First-principles data

Crystal  Space group  System  expt.  Functional  Remark  Theoretical band gap [eV]
monoclinic BaPt4Sr3Te4  C2/m, No. 12  under uniaxial strain of -0.5% in the [010] direction  -  GGA-PBEsol  -  0.0
monoclinic As2In5N2Sb  Cm, No. 8  -  -  GGA-PBEsol  -  0.0
rhombohedral Al6BSb7  R3m, No. 160  -  -  HSE  doubtful  0.2
CsGeI2Br  Pmmm  -  -  GGA-PBEsol  -  1.4
monoclinic K4NiO4  C2/m, No. 12  -  -  GGA-PBEsol  -  0.0
alpha-NiMoO4  C2/m  -  optical gap 2.81 eV (powder, UV-Vis diffuse reflectance)  SOGGA  -  1.0
monoclinic F6InSb  C2/m, No. 12  under uniaxial strain of +1.5% in the [100] direction  -  B3LYP  -  4.5
orthorhombic AlGa2InMn2  Pmm2, No. 25  Pmm2-ordered, unlike-pair fraction 0%  -  GGA-PBEsol  -  0.0
tetragonal Al2Ca2Zn5  P4/mmm, No. 123  -  -  r²SCAN  -  0.0
cubic LuNiZn4  F-43m, No. 216  lattice parameters set to LuRuZn4 values  -  r²SCAN  -  0.0
orthorhombic GeNbSi2W2  Amm2, No. 38  -  -  GGA-PBEsol  -  0.0
InGa2AuP4  P-42m  -  -  HSE  -  0.0
tetragonal HfInPd2  P4/mmm, No. 123  +1.5% strain along [100], no Poisson relaxation  unstrained HfInPd2 (Heusler, Fm-3m): band gap 0 eV (a metal, no gap)  HSEsol  -  0.0
rhombohedral Ga4N2PSb  R3m, No. 160  lattice parameters set to Al4N2PSb values  -  rev-vdW-DF2  -  0.0
InGaBi2  C2/m  -  -  HSE  -  0.0
monoclinic ClSbSe  Cm, No. 8  -  -  HISS+SOC  -  1.7